## wurtzite AlN (space group P63mc), C on N's site next to Zr on Al's site, charge +1, spin 1/2, about C3v symmetry, nucleus: Al with 3 N at 1.87 to 1.89 Å and 1 C at 1.97 Å, 1.97 Å from the atom with the most spin, mean of 3 alike
r²SCAN on HSE06 geometries results
e²qQ/h of ²⁷Al: 2.61 MHz
atomic spin population (Voronoi partitioning): 0.003 electrons

## alpha-Al<sub>2</sub>O<sub>3</sub>, H-Y pair (H<sub>i</sub>–Y<sub>Al</sub>), charge 0, spin 1/2, about C1 symmetry, nucleus: Al with 6 O at 1.87 to 1.97 Å and 1 H at 1.91 Å, 1.91 Å from the atom with the most spin
DD-PBE0 on HSE06 geometries results
remark: this charge is never the stable one; the sign means little, as η is near 1
e²qQ/h of ²⁷Al: -1.77 MHz